| compound | space group | case | functional | remark | result |
|---|---|---|---|---|---|
| rhombohedral TeSe2 | No. 166 | - | r2SCAN+rVV10 | - | minimum Te–Se interatomic distance 2.82 Å |
| Ba2SnOF6 | Cc | - | r2SCAN | signs depend on the cell's orientation | SHG coefficient d12 0.38 pm/V; SHG coefficient d13 -0.21 pm/V; SHG coefficient d32 -0.19 pm/V; SHG coefficient d11 0.12 pm/V; SHG coefficient d31 0.10 pm/V; SHG coefficient d33 -0.03 pm/V |
| ErP | Fm-3m | electrons | r2SCAN with spin–orbit coupling | The undoped crystal's own electrons and holes change the coefficient by 10 μV/K or more up to 10²⁰ per cm³ at 300 K, up to 10²⁰ at 600 K and up to 10²¹ at 900 K, and the second set's often at heavier doping and lower temperature too. Those values hang on the overlap, and on giving electrons and holes the same relaxation time. r2SCAN can close a real gap. In the DFT code and without spin-orbit coupling, HSE06 gives these bands no gap | thermopower S with 1e+18 carriers/cm³ at 900 K -13 μV K⁻¹; thermopower S with 1e+19 carriers/cm³ at 900 K -14 μV K⁻¹; thermopower S with 1e+20 carriers/cm³ at 900 K -17 μV K⁻¹; thermopower S with 1e+21 carriers/cm³ at 900 K -36 μV K⁻¹ |
| Cu2NiF9 | C2 | - | r2SCAN+U and PBEsol+U | - | ν of the strongest IR band 557 cm-1; integrated IR intensity (strongest peak) 1910 km/mol; summed IR intensity ΣI_IR 6556 km/mol; frequency of the highest polar LO mode 646 cm-1 |
| Cu2BeSnTe4 | I-4 | - | r2SCAN | - | band gap energy Eg (r2SCAN+rVV10, 300 K) 0.20 eV |
| orthorhombic HfSnS3 | No. 62 | T = 600 K | r2SCAN+rVV10 | - | phonon thermal conductivity (κph) 1.0 W m⁻¹ K⁻¹; kL (no isotope scattering) 1.0 W m⁻¹ K⁻¹; phonon thermal conductivity for a grain size of 100 nm 0.86 W m⁻¹ K⁻¹; thermal diffusivity of the lattice 0.60 mm²/s; isochoric volumetric heat capacity 1.71 MJ/(m³ K); heat-capacity-weighted mean anharmonic linewidth relative to frequency (%) 6.4 |
| monoclinic Sr3Pt2O6 | No. 15 | - | r2SCAN | - | rms displacement u_rms of Sr along [100] at T = 298 K 0.081 Å; rms displacement of Sr along the b axis at 298 K 0.084 Å; u_rms,∥c(Sr, 298 K) 0.079 Å; rms displacement u_rms of Pt along [100] at T = 298 K 0.062 Å; rms displacement of Pt along the b axis at 298 K 0.066 Å; u_rms,∥c(Pt, 298 K) 0.060 Å |
| tetragonal potassium tetrafluoroaurate | No. 140 | conduction-band electrons | HSE06 with spin–orbit coupling | - | peak thermoelectric power factor per relaxation time at 300 K 12 ×10¹⁰ W/(m K² s); peak thermoelectric power factor per relaxation time at 600 K 14 ×10¹⁰ W/(m K² s); peak thermoelectric power factor per relaxation time at 900 K 12 ×10¹⁰ W/(m K² s) |
| orthorhombic BaDy2O4 | No. 62 | - | r2SCAN | without LO-TO splitting | highest phonon wavenumber at q = 0 (without LO–TO splitting) 578 cm-1 |
| hexagonal Zr5Ir3 | No. 193 | - | r2SCAN | - | superconducting gap parameter Δ 0.59 meV; relative width of the superconducting gap distribution 59 %; London penetration depth λL 96 nm; coherence length 53 nm; renormalized Sommerfeld coefficient γ0(1 + λep) 27 mJ/(K² mol of formula units); DOS at EF summed over both spin channels 0.83 per eV per atom |
| Pmnb lithium manganese silicate | - | - | r2SCAN+U and HSE06 | - | high-frequency dielectric constant ε∞ 2.82; vibrational part of the static dielectric constant 3.61; refr. index 1.68; birefringence 0.045; sub-bandgap reflectance 0.064; electronic polarisability 7.61 Å³ per formula unit |
| orthorhombic silver copper sulfide | No. 63 | - | r2SCAN | - | rms displacement u_rms of Ag along [100] at T = 298 K 0.200 Å; rms displacement of Ag along the b axis at 298 K 0.240 Å; u_rms,∥c(Ag, 298 K) 0.130 Å; rms displacement u_rms of Cu along [100] at T = 298 K 0.133 Å; rms displacement of Cu along the b axis at 298 K 0.154 Å; u_rms,∥c(Cu, 298 K) 0.147 Å |
| trigonal BaCaAl4O8 | No. 162 | conduction-band electrons | HSE06 with spin–orbit coupling | - | thermopower S with 1e+18 carriers/cm³ at 900 K -518 μV K⁻¹; thermopower S with 1e+19 carriers/cm³ at 900 K -322 μV K⁻¹; thermopower S with 1e+20 carriers/cm³ at 900 K -144 μV K⁻¹ |
| orthorhombic Ca3CrN4 | No. 62 | valence-band holes | r2SCAN with spin–orbit coupling | - | thermopower S with 1e+18 carriers/cm³ at 300 K 596 μV K⁻¹; thermopower S with 1e+19 carriers/cm³ at 300 K 399 μV K⁻¹; thermopower S with 1e+20 carriers/cm³ at 300 K 208 μV K⁻¹; thermopower S with 1e+21 carriers/cm³ at 300 K 64 μV K⁻¹ |
| BaAu2SiS4 | I222 | - | r2SCAN+rVV10 | - | phonon free energy Fph(50 K) 37 meV/atom; phonon free energy Fph(100 K) 31 meV/atom; phonon free energy Fph(200 K) 9 meV/atom; phonon free energy Fph(298 K) -23 meV/atom; phonon free energy Fph(600 K) -162 meV/atom; phonon free energy Fph(1000 K) -405 meV/atom |
| VPd3 | Pm-3m | - | PBEsol | - | electronic mean free path λ at T = 300 K weighted by contribution to the current 3.0 nm; unsigned degree of spin polarization of the electric current 0.0 % |
| orthorhombic lithium iron phosphate | No. 63 | - | r2SCAN+U | - | minimum P–O interatomic distance 1.53 Å; minimum Li–O interatomic distance 1.96 Å; minimum Fe–O interatomic distance 2.05 Å |
| orthorhombic Ba2MgBiSb | No. 36 | - | HSE06 with spin–orbit coupling | - | intrinsic electrical conductivity in the a direction divided by the relaxation time at 600 K 0.0020 ×10¹⁸ per Ω m s; intrinsic electrical conductivity in the a direction divided by the relaxation time at 900 K 0.055 ×10¹⁸ per Ω m s; intrinsic b-axis conductivity per unit relaxation time (σb/τ) at T = 600 K 0.00077 ×10¹⁸ per Ω m s; intrinsic b-axis conductivity per unit relaxation time (σb/τ) at T = 900 K 0.019 ×10¹⁸ per Ω m s; intrinsic electrical conductivity in the c direction divided by the relaxation time at 600 K 0.00068 ×10¹⁸ per Ω m s; intrinsic electrical conductivity in the c direction divided by the relaxation time at 900 K 0.020 ×10¹⁸ per Ω m s |
| monoclinic Ba2Ti6O11N2 | No. 8 | conduction-band electrons | r2SCAN with spin–orbit coupling | - | thermopower S with 1e+18 carriers/cm³ at 300 K -657 μV K⁻¹; thermopower S with 1e+19 carriers/cm³ at 300 K -459 μV K⁻¹; thermopower S with 1e+20 carriers/cm³ at 300 K -265 μV K⁻¹; thermopower S with 1e+21 carriers/cm³ at 300 K -95 μV K⁻¹ |
| tetragonal MgZn3Se4 | No. 121 | - | r2SCAN | signs depend on the cell's orientation | EO coefficient r63 2.02 pm/V; EO coefficient r41 1.97 pm/V |
| hexagonal AgAuAl2O4 | No. 187 | - | r2SCAN | - | mean phonon frequency ⟨ω⟩ for Ag atoms 138 cm-1; mean phonon frequency ⟨ω⟩ for Au atoms 116 cm-1; mean phonon frequency ⟨ω⟩ for Al atoms 413 cm-1; mean phonon frequency ⟨ω⟩ for O atoms 502 cm-1 |
| trigonal MnFeGe | No. 164 | - | r2SCAN | - | coefficient of thermal expansion (CTE) in the a direction at 300 K 11.6 ppm/°C; b-axis CTE at 300 K 11.6 ppm/°C; αc(300 K) 34.0 ppm/°C |
| rhombohedral Y6IrO12 | No. 148 | T = 300 K | r2SCAN | - | a-axis lattice thermal conductivity of a single 100 nm grain 3.3 W m⁻¹ K⁻¹; intragranular κ_lat along the b axis (grain size 100 nm) 3.3 W m⁻¹ K⁻¹; c-axis lattice thermal conductivity of a single 100 nm grain 4.1 W m⁻¹ K⁻¹ |
| orthorhombic GaBF4 | No. 62 | conduction-band electrons | r2SCAN with spin–orbit coupling | - | thermopower S with 1e+18 carriers/cm³ at 600 K -635 μV K⁻¹; thermopower S with 1e+19 carriers/cm³ at 600 K -437 μV K⁻¹; thermopower S with 1e+20 carriers/cm³ at 600 K -245 μV K⁻¹; thermopower S with 1e+21 carriers/cm³ at 600 K -96 μV K⁻¹ |
| rhombohedral silicon phosphide | No. 166 | valence-band holes | r2SCAN with spin–orbit coupling | The undoped crystal's own electrons and holes change the coefficient by 10 μV/K or more up to 10¹⁸ per cm³ at 600 K and up to 10¹⁹ at 900 K, and the second set's often at heavier doping and lower temperature too. Those values hang on the gap, and on giving electrons and holes the same relaxation time. r2SCAN usually makes a gap too narrow. HSE06 gives these bands a gap of 1.09 eV | thermopower S with 1e+18 carriers/cm³ at 900 K 73 μV K⁻¹; thermopower S with 1e+19 carriers/cm³ at 900 K 350 μV K⁻¹; thermopower S with 1e+20 carriers/cm³ at 900 K 190 μV K⁻¹ |
| tetragonal SrRuO4 | No. 88 | T = 300 K | r2SCAN | - | phonon thermal conductivity (κph) 1.8 W m⁻¹ K⁻¹; kL (no isotope scattering) 1.8 W m⁻¹ K⁻¹; phonon thermal conductivity for a grain size of 100 nm 1.6 W m⁻¹ K⁻¹; thermal diffusivity of the lattice 0.80 mm²/s; isochoric volumetric heat capacity 2.25 MJ/(m³ K); heat-capacity-weighted mean anharmonic linewidth relative to frequency (%) 4.5 |
| monoclinic triiron tetraselenide | - | - | r2SCAN+rVV10 | - | √⟨u²⟩ per Cartesian component for Fe at 298 K 0.118 Å; √⟨u²⟩ per Cartesian component for Se at 298 K 0.095 Å |
| orthorhombic PbReO4Cl | No. 31 | - | r2SCAN | - | elastic tensor component C44 19.2 GPa; elastic tensor component C55 14.3 GPa; elastic tensor component C66 9.5 GPa |
| hexagonal ZnMoN2 | No. 186 | - | r2SCAN | - | mean phonon frequency ⟨ω⟩ for Zn atoms 180 cm-1; mean phonon frequency ⟨ω⟩ for Mo atoms 295 cm-1; mean phonon frequency ⟨ω⟩ for N atoms 572 cm-1 |
| trigonal Rb2ZrAs2S6 | No. 147 | - | r2SCAN+rVV10 | - | phonon free energy Fph(50 K) 32 meV/atom; phonon free energy Fph(100 K) 27 meV/atom; phonon free energy Fph(200 K) 5 meV/atom; phonon free energy Fph(298 K) -27 meV/atom; phonon free energy Fph(600 K) -168 meV/atom; phonon free energy Fph(1000 K) -413 meV/atom |
| orthorhombic CaY2F8 | No. 42 | valence-band holes | HSE06 with spin–orbit coupling | The holes are so heavy that they may hop rather than move in bands, which the calculation assumes | thermopower S with 1e+18 carriers/cm³ at 900 K 913 μV K⁻¹; thermopower S with 1e+19 carriers/cm³ at 900 K 715 μV K⁻¹; thermopower S with 1e+20 carriers/cm³ at 900 K 517 μV K⁻¹; thermopower S with 1e+21 carriers/cm³ at 900 K 321 μV K⁻¹ |
| LaNbO4 | I41/a | at 600 K | r2SCAN | - | third-order force as a percentage of the second-order force for classical thermal displacements 21; four-phonon percentage of the total scattering rate of heat-carrying phonons 11; percentage of κ_lat carried by phonon coherences 33 |